Computed values

Within r²SCAN, polar orthorhombic (Pca21) Hf0.5Zr0.5O2 with Tb on 6.25% of the cation sites and compensating vacancies on 1.56% of the O sites (stress-free, one quasi-random Hf15Zr15Tb2O63 cell, single domain, axis 1 the long one and 3 along the polarization as counted from fluorite) (remark: not checked against measurements) is found to have a piezoelectric constant d33 of -1.8 pm/V, a piezoelectric constant d31 of -2.9 pm/V, a piezoelectric constant d32 of -2.6 pm/V, a piezoelectric constant d15 of -3.3 pm/V, a piezoelectric constant d24 of 7.6 pm/V and a piezoelectric constant d33,f of a clamped film (along c) of -3.50 pm/V. polar o-HfO2 co-doped on the cation sublattice with Y (12.5%) and Mo (6.25%) (stress-free, one Hf26Y4Mo2O64 SQS, monodomain, 1 = long axis, 3 = polarization direction with fluorite as the nonpolar reference) was studied in GGA-PBEsol (remark: not checked against measurements), where its piezoelectric constant d33 equals -2.6 pm/V, its piezoelectric constant d31 equals -5.1 pm/V, its piezoelectric constant d32 equals -1.9 pm/V, its piezoelectric constant d15 equals -4.3 pm/V, its piezoelectric constant d24 equals 8.2 pm/V and its piezoelectric constant d33,f of a clamped film (along c) equals -4.58 pm/V. Within LDA, polar Pca2₁ Hf0.5Zr0.5O2 with cation-site Sc and anion-site H fractions of 3.12% and 1.56% respectively (stress-free, one Zr16Hf15ScO63H SQS, monodomain, 1 = long axis, 3 = polarization direction with fluorite as the nonpolar reference) (remark: not checked against measurements) is found to have a piezoelectric constant d33 of -2.8 pm/V, a piezoelectric constant d31 of -1.0 pm/V, a piezoelectric constant d32 of -2.4 pm/V, a piezoelectric constant d15 of -1.7 pm/V, a piezoelectric constant d24 of 7.9 pm/V and a piezoelectric constant d33,f of a clamped film (along c) of -3.99 pm/V. Within r²SCAN, ZrO2 in the polar orthorhombic Pca2_1 structure with Y replacing 3.12% and Gd replacing 3.12% of the cations, charge-balanced by vacancies on 1.56% of the O sites (stress-free, one Zr30YGdO63 SQS, monodomain, 1 = long axis, 3 = polarization direction with fluorite as the nonpolar reference) (remark: not checked against measurements) is found to have a piezoelectric constant d33 of -1.9 pm/V, a piezoelectric constant d31 of -2.8 pm/V, a piezoelectric constant d32 of -3.2 pm/V, a piezoelectric constant d15 of -3.4 pm/V, a piezoelectric constant d24 of 8.7 pm/V and a piezoelectric constant d33,f of a clamped film (along c) of -3.76 pm/V. Within HSE, polar orthorhombic (Pca21) Hf0.75Zr0.25O2 with Sc on 12.5% of the cation sites and compensating vacancies on 3.12% of the O sites (stress-free, one quasi-random Hf21Zr7Sc4O62 cell, single domain, axis 1 the long one and 3 along the polarization as counted from fluorite) (remark: not checked against measurements; functionals disagree widely) is found to have a piezoelectric constant d33 of -0.4 pm/V and a piezoelectric constant d33,f of a clamped film (along c) of -1.29 pm/V. Within r²SCAN, polar o-Hf0.5Zr0.5O2 co-doped on the cation sublattice with Ge (6.25%) and Ce (6.25%) (stress-free, one Hf14Zr14Ge2Ce2O64 SQS, monodomain, 1 = long axis, 3 = polarization direction with fluorite as the nonpolar reference) (remark: not checked against measurements; uncertain, as one strain is very soft) is found to have a piezoelectric constant d33 of -2.7 pm/V, a piezoelectric constant d31 of -6.9 pm/V, a piezoelectric constant d32 of -2.3 pm/V, a piezoelectric constant d15 of -9.2 pm/V and a piezoelectric constant d24 of 16.0 pm/V. polar o-ZrO2 co-doped on the cation sublattice with Ge (3.12%) and Sn (3.12%) (stress-free, one Zr30GeSnO64 SQS, monodomain, 1 = long axis, 3 = polarization direction with fluorite as the nonpolar reference) was studied in r²SCAN+rVV10 (remark: not checked against measurements), where its piezoelectric constant d33 equals -3.1 pm/V, its piezoelectric constant d31 equals -5.9 pm/V, its piezoelectric constant d32 equals -3.1 pm/V, its piezoelectric constant d15 equals -5.2 pm/V, its piezoelectric constant d24 equals 9.5 pm/V and its piezoelectric constant d33,f of a clamped film (along c) equals -5.46 pm/V.